formula & case & method & remark & result \\
\hline
gaseous W(NH2)⁺ & quintet, cation of: amidotungsten & ωB97X-D3(BJ) & - & E_ZPE 0.673 eV \\
gaseous Rh(O2CH)2 & name: bis(formato)rhodium & ωB97X-D3(BJ) & - & E_ZPE 1.334 eV \\
gaseous CuMe2 & name: dimethylcopper & ωB97X-D3(BJ) & - & E_ZPE 1.887 eV \\
gaseous WHF4⁺ & singlet, cation of: tetrafluorohydridotungsten & ωB97X-D3(BJ) & - & E_ZPE 0.511 eV; minimum harmonic frequency ω_min 151 cm^-1; highest vibrational frequency in the harmonic approximation 2181 cm^-1 \\
gaseous In(NMe2)3⁻ & doublet, anion of: tris(dimethylamido)indium & ωB97X-D3(BJ) & - & E_ZPE 6.569 eV \\
gaseous TiCl3(NHtBu)⁻ & doublet, anion of: (tert-butylamido)trichlorotitanium & ωB97X-D3(BJ) & - & E_ZPE 3.848 eV \\
gaseous RuO⁺ & doublet, cation of: ruthenium monoxide & ωB97X-D3(BJ) & a ground state's spin is unsure & E_ZPE 0.069 eV; ω_e 1111 cm^-1 \\
gaseous GeMe(NH2)2⁻ & singlet, anion of: diamido(methyl)germanium & ωB97X-D3(BJ) & - & E_ZPE 2.335 eV \\